PBEsol run on As2Bi3Ca3PS3 (space group Cm) finished: VRH shear modulus G = 35.37 GPa, VRH Young's modulus = 88.18 GPa, ν (Hill average) = 0.246, polycrystalline longitudinal sound velocity = 4.278 km s⁻¹, transverse acoustic velocity vT in polycrystalline form = 2.482 km s⁻¹, elastic Debye temperature θD = 281.6 K
r2SCAN run on barium lanthanum iron oxide (Ba2LaFeO6) (space group Fm-3m) (remark: not the ground state) finished: VRH shear modulus G = 58.57 GPa, VRH Young's modulus = 153.6 GPa, elastic tensor component C11 = 255.1 GPa, elastic tensor component C12 = 76.32 GPa, elastic tensor component C44 = 43.84 GPa, maximum site-projected spin moment = 2.655 μB
PBEsol run on manganese beryllium selenide (Mn3BeSe4) (space group P-43m) (remark: not the ground state) finished: VRH shear modulus G = 16.99 GPa, VRH Young's modulus = 46.60 GPa, highest Gamma-point phonon wavenumber of the calculated cell = 430.4 cm^-1, maximum site-projected spin moment = 4.309 μB, mixing enthalpy with respect to F-43m BeSe and F-43m MnSe = 17.46 meV per atom, ν (Hill average) = 0.371
PBEsol run on CsLaTe2 (space group R3m) finished: VRH shear modulus G = 13.19 GPa, VRH Young's modulus = 33.84 GPa, elastic tensor component C11 = 41.86 GPa, elastic tensor component C12 = 17.56 GPa, elastic tensor component C13 = 17.06 GPa
EAM (force field) run on Co3NiCu3 intermetallic (space group Imm2) finished: VRH shear modulus G = 61.63 GPa, VRH Young's modulus = 161.2 GPa, ν (Hill average) = 0.308, polycrystalline longitudinal sound velocity = 5.008 km s⁻¹, transverse acoustic velocity vT in polycrystalline form = 2.638 km s⁻¹, elastic Debye temperature θD = 390.0 K
PET-OMat-S (machine-learned potential) run on IrPd2Zn5 intermetallic (space group I4/mmm) finished: VRH shear modulus G = 49.10 GPa, VRH Young's modulus = 131.9 GPa, elastic tensor component C11 = 190.1 GPa, elastic tensor component C12 = 110.9 GPa, elastic tensor component C13 = 122.8 GPa, elastic tensor component C33 = 169.1 GPa
EAM (force field) run on Co3Ni2AgAl15 intermetallic (space group Cm) (remark: doubtful: it relaxed to a cell whose proportions differ from the given one's by over 8%) finished: VRH shear modulus G = 38.03 GPa, VRH Young's modulus = 100.5 GPa, highest Gamma-point phonon wavenumber of the calculated cell = 302.4 cm^-1, mixing enthalpy with respect to R3m CoNiAl5 and R3m CoAgAl5 = 4.266 meV per atom, ν (Hill average) = 0.322, polycrystalline longitudinal sound velocity = 5.897 km s⁻¹
MACE-MPA-0 (machine-learned potential) run on AgAu2Ba3Mg6Pt3 (space group Fmm2) finished: VRH shear modulus G = 20.12 GPa, VRH Young's modulus = 52.45 GPa, highest Gamma-point phonon wavenumber of the calculated cell = 251.1 cm^-1, mixing enthalpy with respect to I4mm BaMg2PtAu and I4mm BaMg2PtAg = -0.181 meV per atom, ν (Hill average) = 0.303, polycrystalline longitudinal sound velocity = 3.112 km s⁻¹
PET-OMat-S (machine-learned potential) run on lanthanum nickel copper silicide (LaNiCuSi2) (space group P4/nmm) finished: VRH shear modulus G = 63.86 GPa, VRH Young's modulus = 161.2 GPa, elastic tensor component C11 = 197.7 GPa, elastic tensor component C12 = 55.02 GPa, elastic tensor component C13 = 84.58 GPa, elastic tensor component C33 = 175.0 GPa
LDA run on chalcopyrite zinc tin diarsenide finished: VRH shear modulus G = 32.46 GPa, VRH Young's modulus = 83.24 GPa, elastic tensor component C11 = 91.44 GPa, elastic tensor component C12 = 50.06 GPa, elastic tensor component C13 = 48.97 GPa, elastic tensor component C33 = 94.16 GPa; vs lab value: Young's modulus 97.7 GPa
rigid-ion Morse (force field) run on Sr3CaZn4O8 (space group Pm) finished: VRH shear modulus G = 42.86 GPa, VRH Young's modulus = 111.4 GPa, highest Gamma-point phonon wavenumber of the calculated cell = 762.4 cm^-1, mixing enthalpy with respect to Pnma SrZnO2 and Pnma CaZnO2 = 11.22 meV per atom, ν (Hill average) = 0.300, polycrystalline longitudinal sound velocity = 5.303 km s⁻¹
MACE-MPA-0 (machine-learned potential) run on Sr2GdO4 (space group Pbam) finished: VRH shear modulus G = 38.63 GPa, VRH Young's modulus = 100.9 GPa, ν (Hill average) = 0.306, polycrystalline longitudinal sound velocity = 4.946 km s⁻¹, transverse acoustic velocity vT in polycrystalline form = 2.612 km s⁻¹, elastic Debye temperature θD = 340.7 K